{"compound": "InGaZnO4 in the amorphous state", "system": "Ga atom (neighbours O at 1.85, 1.85 and 1.88 Å; nearest metal Zn at 2.69 Å; 1.95 Å from the defect) with the most spin in its sphere at an O vacancy (charge +1; the missing O was bonded to 1 In, 1 Ga and 1 Zn; nearest metals Zn at 1.9 Å, Ga at 2.0 Å, In at 2.6 Å, Ga at 2.6 Å and In at 2.9 Å)", "method": "LAK on r2SCAN geometries", "remark": "a learned potential made the glass; it may ionize in a larger cell; this form is never the stable one in HSE06", "net s spin on the atom (in its PAW sphere) [electrons]": 0.111, "net p spin on the atom (in its PAW sphere) [electrons]": 0.116, "net d spin on the atom (in its PAW sphere) [electrons]": 0.006}
{"compound": "non-crystalline In–Ga–Zn oxide with [In]:[Ga]:[Zn] = 1:2:1", "system": "O atom (neighbours Ga at 1.83 Å (which has 3 O), In at 2.16 Å (5 O), In at 2.21 Å (6 O); 2.78 Å from the defect) at an O vacancy (charge +1; the missing O was bonded to 1 In, 1 Ga and 1 Zn; nearest metals Ga at 1.9 Å, In at 2.1 Å, Zn at 2.1 Å, Zn at 3.4 Å and Ga at 3.5 Å)", "method": "HSE06 on r2SCAN geometries", "remark": "a learned potential made the glass; this form is never the stable one in HSE06", "net s spin on the atom (in its PAW sphere) [electrons]": 0.008, "net p spin on the atom (in its PAW sphere) [electrons]": 0.096}
{"compound": "amorphous oxide of Ga and Zn in the atomic ratio 2:1", "system": "Ga atom (neighbours O at 1.83, 1.85, 1.85 and 1.89 Å; nearest metal Ga at 3.13 Å; 4.19 Å from the defect) at an O vacancy (charge +1; the missing O was bonded to 3 Ga; nearest metals Ga at 1.8 Å, Ga at 1.8 Å, Ga at 2.6 Å, Ga at 3.5 Å and Ga at 3.5 Å)", "method": "LAK on r2SCAN geometries", "remark": "a learned potential made the glass; this form is never the stable one in HSE06", "net s spin on the atom (in its PAW sphere) [electrons]": 0.001, "net p spin on the atom (in its PAW sphere) [electrons]": 0.001, "net d spin on the atom (in its PAW sphere) [electrons]": 0.001}
{"compound": "amorphous oxide of Ga and Zn in the atomic ratio 5:1", "system": "Ga atom (neighbours O at 1.85, 1.88 and 1.90 Å; nearest metal Ga at 2.97 Å; 1.68 Å from the defect) with the most spin in its sphere at an O vacancy (charge +1; the missing O was bonded to 3 Ga; nearest metals Ga at 1.7 Å, Ga at 1.8 Å, Ga at 2.3 Å, Ga at 3.4 Å and Ga at 3.4 Å)", "method": "r2SCAN meta-GGA", "remark": "a learned potential made the glass; this form is never the stable one in HSE06", "net s spin on the atom (in its PAW sphere) [electrons]": 0.107, "net p spin on the atom (in its PAW sphere) [electrons]": 0.106, "net d spin on the atom (in its PAW sphere) [electrons]": 0.011}
{"compound": "Ga2O3 in the amorphous state", "system": "O atom (neighbours Ga at 1.77 Å (which has 4 O), Ga at 1.78 Å (3 O); 3.28 Å from the defect) at an O vacancy (charge +1; the missing O was bonded to 4 Ga; nearest metals Ga at 1.7 Å, Ga at 2.1 Å, Ga at 2.2 Å, Ga at 2.3 Å and Ga at 3.3 Å)", "method": "LAK on r2SCAN geometries", "remark": "a learned potential made the glass; this form is never the stable one in HSE06", "net s spin on the atom (in its PAW sphere) [electrons]": 0.003, "net p spin on the atom (in its PAW sphere) [electrons]": 0.050}
{"compound": "amorphous oxide of In and Ga in the atomic ratio 2:1", "system": "In atom (neighbours O at 2.06, 2.09, 2.13, 2.15 and 2.18 Å; nearest metal Ga at 2.88 Å; 4.7 Å from the defect) at an O vacancy holding one H (charge 0; as H on metal; the missing O was bonded to 2 In and 1 Ga; nearest metals In at 1.9 Å, In at 2.0 Å, Ga at 2.7 Å, In at 3.4 Å and In at 3.6 Å)", "method": "LAK on r2SCAN geometries", "remark": "a learned potential made the glass; it may ionize in a larger cell; this form is never the stable one in HSE06", "net s spin on the atom (in its PAW sphere) [electrons]": 0.004, "net p spin on the atom (in its PAW sphere) [electrons]": 0.000, "net d spin on the atom (in its PAW sphere) [electrons]": 0.001}
{"compound": "non-crystalline In–Ga–Zn oxide with [In]:[Ga]:[Zn] = 3:2:1", "system": "O atom (neighbours Zn at 2.03 Å (which has 4 O), In at 2.19 Å (4 O), In at 2.21 Å (5 O), In at 2.23 Å (5 O); 3.51 Å from the defect) at an O vacancy (charge +1; the missing O was bonded to 3 In; nearest metals In at 2.1 Å, In at 2.2 Å, In at 2.3 Å, Ga at 3.0 Å and Ga at 3.4 Å)", "method": "HSE06 on r2SCAN geometries", "remark": "a learned potential made the glass; it may ionize in a larger cell; this form is never the stable one in HSE06", "net s spin on the atom (in its PAW sphere) [electrons]": 0.007, "net p spin on the atom (in its PAW sphere) [electrons]": 0.035}
{"compound": "non-crystalline In–Ga–Zn oxide with [In]:[Ga]:[Zn] = 1:3:6", "system": "O atom (neighbours Ga at 1.87 Å (which has 4 O), Ga at 1.90 Å (4 O), Zn at 2.05 Å (4 O), Zn at 2.19 Å (4 O); H at 2.22 Å; 2.22 Å from the defect) at interstitial H (charge 0; as H on metal; nearest metals Zn at 1.8 Å, Zn at 1.8 Å, Ga at 2.4 Å, Ga at 2.7 Å and Zn at 3.0 Å)", "method": "HSE06 on r2SCAN geometries", "remark": "a learned potential made the glass; the structure isn't a minimum in HSE06; this form is never the stable one in HSE06", "net s spin on the atom (in its PAW sphere) [electrons]": 0.005, "net p spin on the atom (in its PAW sphere) [electrons]": 0.067}
{"compound": "non-crystalline In–Ga–Zn oxide with [In]:[Ga]:[Zn] = 1:3:2", "system": "H atom (neighbours Ga at 1.62 Å (which has 3 O); nearest O at 2.58 and 2.60 Å) at an O vacancy holding one H (charge 0; as H on metal; the missing O was bonded to 1 In and 3 Ga; nearest metals Ga at 1.7 Å, In at 2.2 Å, Ga at 2.3 Å, Ga at 2.4 Å and Ga at 3.0 Å)", "method": "r2SCAN meta-GGA", "remark": "a learned potential made the glass; this form is never the stable one in HSE06", "net s spin on the atom (in its PAW sphere) [electrons]": 0.024}
{"compound": "amorphous oxide of In and Ga in the atomic ratio 1:5", "system": "In atom (neighbours O at 2.06, 2.10, 2.18, 2.20, 2.28 and 2.41 Å; nearest metal Ga at 2.96 Å; 4.02 Å from the defect) at an O vacancy (charge +1; the missing O was bonded to 3 Ga; nearest metals Ga at 1.7 Å, Ga at 1.9 Å, Ga at 2.2 Å, Ga at 3.4 Å and Ga at 3.5 Å)", "method": "HSE06 on r2SCAN geometries", "remark": "a learned potential made the glass; this form is never the stable one in HSE06", "net s spin on the atom (in its PAW sphere) [electrons]": 0.002, "net p spin on the atom (in its PAW sphere) [electrons]": 0.002, "net d spin on the atom (in its PAW sphere) [electrons]": 0.001}